First-principles data

crystal	system	functional	remark	result
amorphous SiO2 with 4.1 OH/nm²	reaction O-H* + WF6 → O-WF5* + HF at a full inhibitor layer of (dimethylamino)trimethylsilane (bound by SiMe3(NMe2) + H* → SiC3H9* + C2H7N; 2.8 per nm²), 1.45 nm² cell	ωB97M-V//r2SCAN+rVV10	not checked against measurements; one patch of a glass that a learned potential made; the slab has a lower form	transition-state energy (relative to the separated reactants) 1.54 eV; activation barrier (from the adsorbed state) 1.88 eV; shift of the transition-state energy by the inhibitor (inhibited less uninhibited surface, each at its best site) 1.45 eV; reaction energy (from the separated reactants to the adsorbed products) 0.42 eV; reaction energy (from the separated reactants to the separated products) 0.84 eV
bare Ru(0001)	reaction Hf(OtBu)4 → C16H35HfO4* + H* (by C-H scission; Hf(OtBu)4 = tetrakis(tert-butoxo)hafnium) at a full inhibitor layer of trimethoxy(propyl)silane (bound by Si(nPr)(OMe)3 → SiC6H15O3* + ½ H2; 1.9 per nm²), 1.57 nm² cell	optB88-vdW//r2SCAN+rVV10	not checked against measurements; an unconfirmed saddle; the inhibitors move aside, over an unknown barrier	transition-state energy (relative to the separated reactants) 0.28 eV; activation barrier (from the adsorbed state) 1.61 eV; shift of the transition-state energy by the inhibitor (inhibited less uninhibited surface, each at its best site) 2.00 eV
a-Si3N4 with 4.3 NH2/nm² and 4.3 NH/nm²	reaction N-H* + Hf(NMe2)4 → N-Hf(NMe2)3* + HNMe2 (Hf(NMe2)4 = tetrakis(dimethylamido)hafnium) at a full inhibitor layer of benzotriazole (bound by benzotriazole + NH2* → C6H4N3* + NH3; 3.4 per nm²), 1.16 nm² cell	ωB97M-V//r2SCAN+rVV10	not checked against measurements; from a constrained structure, not a true saddle; its edge-sharing tetrahedra may be unusually reactive; one patch of a glass that a learned potential made; the slab has a lower form	transition-state energy (relative to the separated reactants) 2.96 eV; activation barrier (from the adsorbed state) 3.82 eV; shift of the transition-state energy by the inhibitor (inhibited less uninhibited surface, each at its best site) 3.95 eV
amorphous HfO2 with 6.7 OH per nm²	reaction [C2H3O2]* + Hf(MeCp)2Me2 → Me* + [C2H3O2]Hf(MeCp)2Me* (Hf(MeCp)2Me2 = dimethylbis(methylcyclopentadienyl)hafnium) at a full inhibitor layer of acetic acid (bound by AcOH + OH* → C2H3O2* + H2O; 6.7 per nm²), less one molecule per cell,, 1.19 nm² cell	r2SCAN+rVV10	not checked against measurements; one patch of a glass that a learned potential made	transition-state energy (relative to the separated reactants) 0.87 eV; activation barrier (from the adsorbed state) 1.68 eV; reaction energy (from the separated reactants to the adsorbed products) 0.50 eV
amorphous Al2O3 with 7.2 OH per nm²	reaction [CHO2]* + MoCl5 → Cl* + [CHO2]MoCl4* at a full inhibitor layer of HCOOH (bound by HCOOH + OH* → CHO2* + H2O; 4.5 per nm²), 1.11 nm² cell	HSE06-D3(BJ)//r2SCAN+rVV10	not checked against measurements; an unconfirmed saddle; one patch of a glass that a learned potential made; the slab has a lower form	transition-state energy (relative to the separated reactants) -0.20 eV; activation barrier (from the adsorbed state) 1.27 eV
bare tungsten(110)	reaction [C2H3O2]* + HfCp(OMe)3 → OMe* + [C2H3O2]Hf(C5H5)(OMe)2* (HfCp(OMe)3 = (cyclopentadienyl)trimethoxohafnium) at a full inhibitor layer of acetic acid (bound by AcOH → C2H3O2* + ½ H2; 7.4 per nm²), 1.48 nm² cell	r2SCAN+rVV10	not checked against measurements; from a constrained structure, not a true saddle	transition-state energy (relative to the separated reactants) 4.51 eV; activation barrier (from the adsorbed state) 5.10 eV